Compound	Symmetry	System	Functional	Remark	Density of states N(E) averaged over approximately E<sub>F</sub> ± 0.4 eV [states/eV per atom]
ordered NbS<sub>0.5</sub>Se<sub>1.5</sub>	P3m1, trigonal	neutral niobium-site vacancy (next to 3 S and 3 Se), 24-atom cell	PBE+D3(BJ)	doubtful	0.614